Calculated properties

oxidation of the Ge–Si bond in the SiGe cluster model Ge(SiH₃)(OH)₂-SiH₃ by H₂O₂ in aqueous solution, 2 further explicit waters, etchant at 1 mol/L, multistep oxidation by PBE0-D3(BJ)/SMD//B3LYP-D4 (remark: this method missed its lab check; in ωB97M-V/SMD it lies below a neighboring minimum, so is no barrier from that side) => Gibbs free energy of the first transition state (Si-O bond formation and 2 H transfers) relative to the separated reactants at 25 °C 71.9 kJ mol⁻¹, free energy of the hydrogen-transfer transition state TS2 with respect to the isolated reactants at 25 °C 72.6 kJ mol⁻¹
aqueous cleavage of the Si-O bond of Si(CH3)(OH)2-OSiH3 (a cluster model of a low-k organosilicate) by water (helped by H2PO4⁻), 3 further explicit waters, etchant at 1 mol/L, associative path by LC-ωPBE-D3(BJ)/SMD//B3LYP-D4 (remark: this method missed its lab check; in ωB97M-V/SMD it lies below a neighboring minimum, so is no barrier from that side) => Gibbs free energy of the first transition state (Si-O bond formation and H transfer) relative to the separated reactants at 25 °C 67.8 kJ mol⁻¹, relative Gibbs energy of TS2 (Si-O cleavage and H transfer, 25 °C, separated reactants = 0) 77.3 kJ mol⁻¹
oxidation of the Si-Si bond in the silicon cluster model Si(SiH₃)(OH)₂-SiH₃ by aqueous H₂O₂/HCl, 3 further explicit waters, etchant at 1 mol/L, its parts already together, multistep oxidation by r2SCAN-D4/SMD//B3LYP-D4 (remark: this method missed its lab check; in ωB97M-V/SMD it lies below a neighboring minimum, so is no barrier from that side) => Gibbs free energy of the first transition state (Si-O bond formation and H transfer) relative to the separated reactants at 25 °C 49.0 kJ mol⁻¹
aqueous cleavage of the Si-O bond of SiF2-O in the ring SiF2O(SiH2O)2 (a cluster model of strained SiO2) by acid hydrolysis with H3O⁺, 3 further explicit waters, etchant at 1 mol/L, associative path by LC-ωPBE-D3(BJ)/SMD//B3LYP-D4 (remark: this method missed its lab check; in ωB97M-V/SMD it lies below a neighboring minimum, so is no barrier from that side; probably too high, as the hydronium must stay beside the bond) => G(TS1) − G(separated reactants) for Si–O formation at 25 °C 71.8 kJ mol⁻¹, Gibbs free energy of TS3 (Si-O bond cleavage and H transfer) relative to the separated reactants at 25 °C 66.3 kJ mol⁻¹
aqueous cleavage of the Sb-O bond of Sb(OH)2-OSb(OH)2 (a cluster model of the native oxide of a III-V compound of Sb) by HF, 3 further explicit waters, etchant at 1 mol/L, associative path by PBE0-D3(BJ)/SMD//B3LYP-D4 (remark: this method missed its lab check; in ωB97M-V/SMD it lies below a neighboring minimum, so is no barrier from that side) => Gibbs free energy of the first transition state (Sb-F bond formation and 2 H transfers) relative to the separated reactants at 25 °C 22.5 kJ mol⁻¹
wet-chemical oxidation of the Ge-Si bond in native-oxide-capped SiGe (Ge(OSiH₃)₃-SiH₃ cluster) by aqueous PAA (peracetic acid), 3 further explicit waters, etchant at 1 mol/L, multistep oxidation by ωB97M-V/SMD//B3LYP-D4 (remark: this method missed its lab check; no saddle was found, so a constrained structure stands in for it) => G(TS1) − G(separated reactants) for Si–O formation at 25 °C 33.1 kJ mol⁻¹
cleavage of the Ti–O bond by HF in water for the Ti(OH)₃-OTi(OH)₃ cluster model of TiO₂, 3 further explicit waters, etchant at 1 mol/L, a path on which the metal first binds the new group by r2SCAN-D4/SMD//B3LYP-D4 (remark: this method missed its lab check; in ωB97M-V/SMD it lies below a neighboring minimum, so is no barrier from that side; includes the metal's uptake of water; the metal may hold too few waters; forms with a further bridge, which can be much lower, were left out) => Gibbs free energy of the first transition state (Ti-F bond formation and H transfer) relative to the separated reactants at 25 °C 9.9 kJ mol⁻¹
Si–H bond cleavage in SiH₂F-H by OH⁻ in aqueous solution, 3 further explicit waters, etchant at 1 mol/L, associative path by PBE0-D3(BJ)/SMD//B3LYP-D4 (remark: this method missed its lab check; no saddle was found, so a constrained structure stands in for it; in ωB97M-V/SMD it lies below a neighboring minimum, so is no barrier from that side) => Gibbs free energy of the first transition state (Si-O bond formation and H transfer) relative to the separated reactants at 25 °C 30.0 kJ mol⁻¹
wet-etch reaction in which aqueous HF₂⁻ breaks the Ge-Ge bond of germanium modeled as a Ge(GeH₃)₂F-GeH₃ cluster, 3 further explicit waters, etchant at 1 mol/L, associative path by LC-ωPBE-D3(BJ)/SMD//B3LYP-D4 (remark: this method missed its lab check; no saddle was found, so a constrained structure stands in for it) => G(TS1) − G(separated reactants) for Ge–F formation at 25 °C 46.3 kJ mol⁻¹
water-induced splitting of the BF₂-OSi(OH)₃ cluster (borosilicate glass model) at its B-O linkage in aqueous medium, 3 further explicit waters, in pure water, associative path by r2SCAN-D4/SMD//B3LYP-D4 (remark: this method missed its lab check; no saddle was found, so a constrained structure stands in for it; in ωB97M-V/SMD it lies below a neighboring minimum, so is no barrier from that side) => G(TS1) − G(separated reactants) for B–O formation at 25 °C 1.8 kJ mol⁻¹
oxidative reaction of H₂O₂ with the Si–H bond of Si(GeH₃)₂(SiH₃)–H (a molecular model of SiGe) in aqueous medium, 3 further explicit waters, etchant at 1 mol/L, multistep oxidation by PBE0-D3(BJ)/SMD//B3LYP-D4 (remark: this method missed its lab check; in ωB97M-V/SMD it lies below a neighboring minimum, so is no barrier from that side) => Gibbs free energy of the first transition state (Si-O bond formation and 2 H transfers) relative to the separated reactants at 25 °C 96.9 kJ mol⁻¹
the aqueous oxidation of the Ge-Si bond of Ge(OSiH3)(SiH3)2-SiH3 (a cluster model of SiGe under its native oxide) by H2O2, 3 further explicit waters, etchant at 1 mol/L, multistep oxidation by ωB97M-V/SMD//B3LYP-D4 (remark: this method missed its lab check; in ωB97M-V/SMD it lies below a neighboring minimum, so is no barrier from that side) => Gibbs free energy of the first transition state (Si-O bond formation and H transfer) relative to the separated reactants at 25 °C 69.9 kJ mol⁻¹
Si-O bond breaking by H₃PO₄ (aqueous, SiO_xN_y cluster model Si(NHSiH₃)(OSiH₃)(OH)-OSiH₃), 3 further explicit waters, etchant at 1 mol/L, associative path by ωB97M-V/SMD//B3LYP-D4 (remark: this method missed its lab check; no saddle was found, so a constrained structure stands in for it) => G(TS1) − G(separated reactants) for Si–O formation at 25 °C 54.4 kJ mol⁻¹
aqueous-phase Si–F cleavage through H₃PO₄ attack on a Si(SiH₃)₃–F cluster representing silicon after halogen etching, 3 further explicit waters, etchant at 1 mol/L, associative path by r2SCAN-D4/SMD//B3LYP-D4 (remark: this method missed its lab check; in ωB97M-V/SMD it lies below a neighboring minimum, so is no barrier from that side) => Gibbs free energy of the first transition state (Si-O bond formation and H transfer) relative to the separated reactants at 25 °C 43.3 kJ mol⁻¹
oxidation of the Si–Ge bond in the SiGe cluster model SiH(GeH₃)(OH)-GeH₃ by H₂O₂ in aqueous solution, 3 further explicit waters, etchant at 1 mol/L, multistep oxidation by PBE0-D3(BJ)/SMD//B3LYP-D4 (remark: this method missed its lab check; in ωB97M-V/SMD it lies below a neighboring minimum, so is no barrier from that side) => Gibbs free energy of the first transition state (Si-O bond formation and H transfer) relative to the separated reactants at 25 °C 69.4 kJ mol⁻¹, free energy of the hydrogen-transfer transition state TS2 with respect to the isolated reactants at 25 °C 64.4 kJ mol⁻¹
the aqueous oxidation of the Si-Ge bond of Si(GeH3)2F-GeH3 (a cluster model of SiGe) by peracetic acid, 3 further explicit waters, etchant at 1 mol/L, multistep oxidation by PBE0-D3(BJ)/SMD//B3LYP-D4 (remark: this method missed its lab check; in ωB97M-V/SMD it lies below a neighboring minimum, so is no barrier from that side) => Gibbs free energy of the first transition state (Si-O bond formation and H transfer) relative to the separated reactants at 25 °C 46.8 kJ mol⁻¹
aqueous oxidation of the Si-Si bond of SiHF-Si on an edge of a ten-atom cage cut from silicon and capped with H, as on a (100) face (a cluster model of silicon) by peracetic acid, 3 further explicit waters, etchant at 1 mol/L, multistep oxidation by r2SCAN-D4/SMD//B3LYP-D4 (remark: this method missed its lab check; in ωB97M-V/SMD it lies below a neighboring minimum, so is no barrier from that side) => Gibbs free energy of the first transition state (Si-O bond formation and H transfer) relative to the separated reactants at 25 °C 26.8 kJ mol⁻¹
hydrolytic cleavage of the silicon–germanium bond of the SiGe model compound SiH(GeH₃)(SiH₃)-GeH₃ by H2O in an aqueous medium, 3 further explicit waters, in pure water, associative path by ωB97M-V/C-PCM//B3LYP-D4 (remark: this method missed its lab check; in ωB97M-V/SMD it lies below a neighboring minimum, so is no barrier from that side) => Gibbs free energy of the first transition state (Si-O bond formation and 2 H transfers) relative to the separated reactants at 25 °C 121.3 kJ mol⁻¹
Si–H bond cleavage in SiF₃-H by H2O in aqueous solution, 3 further explicit waters, in pure water, associative path by DLPNO-CCSD(T)/CBS//B3LYP-D4 plus ωB97M-V/SMD solvation (remark: this method missed its lab check; no saddle was found, so a constrained structure stands in for it; in ωB97M-V/SMD it lies below a neighboring minimum, so is no barrier from that side) => G(TS1) − G(separated reactants) for Si–O formation at 25 °C 24.7 kJ mol⁻¹
aqueous cleavage of the Si-Si bond of Si(OH)-Si under the dimer of a nine-atom cage cut from Si(100) and capped with H (a cluster model of silicon) by HF, 3 further explicit waters, etchant at 1 mol/L, associative path by LC-ωPBE-D3(BJ)/SMD//B3LYP-D4 (remark: this method missed its lab check; in ωB97M-V/SMD it lies below a neighboring minimum, so is no barrier from that side) => Gibbs free energy of the first transition state (Si-F bond formation and 2 H transfers) relative to the separated reactants at 25 °C 56.4 kJ mol⁻¹
cleavage of the Si–O bond by H₃PO₄ in water for the Si(OSiH₃)(OH)F-OSiH₃ cluster model of SiO₂, 3 further explicit waters, etchant at 1 mol/L, associative path by ωB97M-V/C-PCM//B3LYP-D4 (remark: this method missed its lab check; in ωB97M-V/SMD it lies below a neighboring minimum, so is no barrier from that side) => G(TS1) − G(separated reactants) for Si–O formation at 25 °C 33.0 kJ mol⁻¹
the aqueous cleavage of the Si-N bond of Si(NHSiH3)3-NH2 (a cluster model of silicon nitride) by H2SO4, 3 further explicit waters, etchant at 1 mol/L, its parts already together, associative path by ωB97M-V/SMD//B3LYP-D4 (remark: this method missed its lab check; in ωB97M-V/SMD it lies below a neighboring minimum, so is no barrier from that side) => Gibbs free energy of the first transition state (Si-O bond formation and H transfer) relative to the separated reactants at 25 °C -10.0 kJ mol⁻¹
Zn-O bond-breaking reaction between H₃PO₄ and Zn(OH)(H₂O)₂-OZn(OH)(H₂O)₂ in water (model cluster for oxides of In, Ga, Zn or Sn, including IGZO and ITO), 3 further explicit waters, etchant at 1 mol/L, a path on which the metal first binds the new group by PBE0-D3(BJ)/SMD//B3LYP-D4 (remark: this method missed its lab check; in ωB97M-V/SMD it lies below a neighboring minimum, so is no barrier from that side; includes the metal's uptake of water; the metal may hold too few waters; forms with a further bridge, which can be much lower, were left out) => G(TS1) − G(separated reactants) for Zn–O formation at 25 °C -67.1 kJ mol⁻¹
the aqueous cleavage of the Si-O bond of Si(CH3)3-OSiH3 (a cluster model of a low-k organosilicate) by H2O2 (keeping its O-O bond), 3 further explicit waters, etchant at 1 mol/L, associative path by PBE0-D3(BJ)/SMD//B3LYP-D4 (remark: this method missed its lab check; in ωB97M-V/SMD it lies below a neighboring minimum, so is no barrier from that side) => Gibbs free energy of the first transition state (Si-O bond formation and 2 H transfers) relative to the separated reactants at 25 °C 135.5 kJ mol⁻¹, free energy of the second transition state (Si–O bond breaking and 2 hydrogen transfers) with respect to the isolated reactants at 25 °C 133.2 kJ mol⁻¹
breaking of the Si-Ge bond in a cluster model of SiGe, SiHF₂-GeH₃, on reaction with F⁻ in the aqueous phase, 3 further explicit waters, etchant at 1 mol/L, associative path by ωB97M-V/SMD//B3LYP-D4 (remark: this method missed its lab check; no saddle was found, so a constrained structure stands in for it; in ωB97M-V/SMD it lies below a neighboring minimum, so is no barrier from that side) => G(TS1) − G(separated reactants) for Si–F formation at 25 °C 27.6 kJ mol⁻¹
the aqueous cleavage of the Ge-Si bond of Ge(SiH3)(OH)2-SiH3 (a cluster model of SiGe) by NH3, 3 further explicit waters, etchant at 1 mol/L, direct path with no adduct by PBE0-D3(BJ)/SMD//B3LYP-D4 (remark: this method missed its lab check; no saddle was found, so a constrained structure stands in for it) => free energy ΔG at 25 °C of the first activated complex, in which Ge-N forms as Ge-Si breaks, taking the separated reactants as zero 136.2 kJ mol⁻¹
splitting of the Ge–Ge bond of the SiGe model cluster Ge(SiH₃)₂(OH)-GeH₃ on reaction with the F⁻ anion under aqueous conditions, 3 further explicit waters, etchant at 1 mol/L, direct path with no adduct by ωB97M-V/SMD//B3LYP-D4 (remark: this method missed its lab check; no saddle was found, so a constrained structure stands in for it) => free energy of TS1 (forming Ge-F, breaking Ge-Ge) relative to isolated reactants at 25 °C 118.5 kJ mol⁻¹
the aqueous oxidation of the Ge-H bond of GeH(SiH3)F-H (a cluster model of SiGe) by HO2⁻, 3 further explicit waters, etchant at 1 mol/L, multistep oxidation by DLPNO-CCSD(T)/CBS//B3LYP-D4 plus ωB97M-V/SMD solvation (remark: this method missed its lab check; no saddle was found, so a constrained structure stands in for it) => G(TS1) − G(separated reactants) for Ge–O formation at 25 °C 19.7 kJ mol⁻¹
hydrolytic cleavage of Ge–H by liquid water in the GeH(SiH₃)F–H cluster representing SiGe, 3 further explicit waters, in pure water, associative path by r2SCAN-D4/SMD//B3LYP-D4 (remark: this method missed its lab check; no saddle was found, so a constrained structure stands in for it) => G(TS1) − G(separated reactants) for Ge–O formation at 25 °C 23.7 kJ mol⁻¹
aqueous-phase H₂O₂ oxidation of the Si(SiH₃)(OH)F-SiH₃ cluster model of Si at its Si-Si bond, 3 further explicit waters, etchant at 1 mol/L, multistep oxidation by r2SCAN-D4/SMD//B3LYP-D4 (remark: this method missed its lab check; in ωB97M-V/SMD it lies below a neighboring minimum, so is no barrier from that side) => Gibbs free energy of the first transition state (Si-O bond formation and H transfer) relative to the separated reactants at 25 °C 27.4 kJ mol⁻¹
aqueous-phase H₃PO₄ attack that cleaves the Hf–O bond of the Hf-silicate model cluster HfF₃-OSi(OH)₃, 3 further explicit waters, etchant at 1 mol/L, a path on which the metal first binds the new group by ωB97M-V/SMD//B3LYP-D4 (remark: this method missed its lab check; no saddle was found, so a constrained structure stands in for it; includes the metal's uptake of water; the metal may hold too few waters; forms with a further bridge, which can be much lower, were left out) => G(TS1) − G(separated reactants) for Hf–O formation at 25 °C -30.6 kJ mol⁻¹, ΔG(TS4) vs. separated reactants (Hf–O cleavage, 25 °C) -37.1 kJ mol⁻¹
the aqueous cleavage of the Si-O bond of SiF3-OSi(CH3)3 (a cluster model of a silylated oxide or low-k film) by F⁻, 3 further explicit waters, etchant at 1 mol/L, associative path by r2SCAN-D4/SMD//B3LYP-D4 (remark: this method missed its lab check; no saddle was found, so a constrained structure stands in for it) => G(TS1) − G(separated reactants) for Si–F formation at 25 °C 31.4 kJ mol⁻¹